Simulation summary

compound & space group & case & theory & remark & result \\
\hline
W₇Si & I4/mmm & cell parameters taken from Ta₇Si & r²SCAN & - & density of states N(E) averaged over approximately E_F ± 0.2 eV 0.529 states/eV per atom \\
LaV₂Si₂C & P4/mmm & - & r2SCAN+rVV10 & - & density of states N(E) averaged over approximately E_F ± 0.2 eV 0.579 states/eV per atom \\
Ti₃Ta₇ & C2/m & - & r²SCAN & - & density of states N(E) averaged over approximately E_F ± 0.2 eV 1.579 states/eV per atom \\
Ru2RhNi2Ga5 & R-3m & +1% uniaxial strain along [0001], other dimensions held & PBEsol & - & density of states N(E) averaged over approximately E_F ± 0.2 eV 0.424 states/eV per atom; strain energy E_s 1.004 meV/atom; uniaxial stress (tension positive) 2.942 GPa \\
plutonium & Fm3̄m & - & HSE06 & not the ground state & density of states N(E) averaged over approximately E_F ± 0.2 eV 2.168 states/eV per atom; spin polarisation near the Fermi level 74.19 %; max. atomic spin moment m_s 5.190 μB \\
Ir₃Co₄Rh & P4mm & P = 6 GPa & HLE17 & - & density of states N(E) averaged over approximately E_F ± 0.2 eV 1.184 states/eV per atom; spin polarisation near the Fermi level -40.20 %; max. atomic spin moment m_s 1.939 μB \\
SnHgSe₂ & Cm & - & r²SCAN & - & density of states N(E) averaged over approximately E_F ± 0.2 eV 0.222 states/eV per atom; average electron speed at the Fermi level 5.643 10⁵ m/s \\
MnCoB2 & Pmc21 & at 2 GPa & LDA & - & density of states N(E) averaged over approximately E_F ± 0.2 eV 0.935 states/eV per atom; spin polarisation near the Fermi level 1.43 %; max. atomic spin moment m_s 0.966 μB \\
GdAu₆Si₂ & P4/mmm & - & r²SCAN & doubtful & density of states N(E) averaged over approximately E_F ± 0.2 eV 0.307 states/eV per atom \\
TaCo₂ & Fd3̄m & +1.5% biaxial (001) strain at constant perpendicular cell length & HSE06 & - & density of states N(E) averaged over approximately E_F ± 0.2 eV 0.661 states/eV per atom; spin polarisation near the Fermi level -13.90 %; max. atomic spin moment m_s 2.042 μB \\
TaNiCu2 & Pmmn & - & r²SCAN & - & density of states N(E) averaged over approximately E_F ± 0.2 eV 0.516 states/eV per atom \\
IrO2 & P42/mnm & +2.25% shear strain between [110] and [001] & v2-sregTM & - & density of states N(E) averaged over approximately E_F ± 0.2 eV 0.487 states/eV per atom \\